substitutional W on Al sites at the Σ5 (310)[001] STGB in L1₂ Al3Sc, segregant areal density 1.89 nm^-2 by r2SCAN meta-GGA => shortest W-Al distance 2.60 Å, shortest W-Sc distance 3.06 Å, expansion normal to the boundary, relative to the clean one 0.01 Å